DFT results

When BaCd2Zn2 (space group I4/mmm, #139) is calculated with GGA-PBEsol, the phonon-limited electrical resistivity at room temperature in the lowest-resistivity direction is 29.16 μΩ-cm, the electrical resistivity anisotropy ratio (max/min) is 1.14 and the electrical resistivity of a square nanowire 8 nm wide at room temperature is 41.7 μΩ-cm.